Q: What does r²SCAN give for ZnSnP2 (P-4m2, No. 115)?
A: The hole mass (in the ab plane) is 0.38 m_e and the hole mass (along c) is 0.42 m_e.

Task: estimate the r2SCAN+U result for RaMnF6 (R-3m, No. 166).
Answer: hole mass (in the ab plane) 4.1 m_e and hole mass (along c) 11 m_e